Calculated properties

Task: estimate the r2SCAN+rVV10 result for the reaction O-[C6H15Si]* + MoO2Cl2 → O-MoOCl2(O[C6H15Si])* at a full inhibitor layer of butyl(dimethylamino)dimethylsilane (bound by SiMe2(nBu)(NMe2) + H* → SiC6H15* + C2H7N; 2.1 per nm²), less one molecule per cell, on amorphous SiO2 with 4.1 OH per nm² (1.45 nm² cell) (remark: an unconfirmed saddle; one patch of a glass that a learned potential made; the slab has a lower form).
Answer: reacting Si-O distance at the transition state (shorter of two) 1.90 Å, reacting Si-O distance at the transition state (longer of two) 2.06 Å and Mo–O distance between the reacting atoms in the transition state 2.39 Å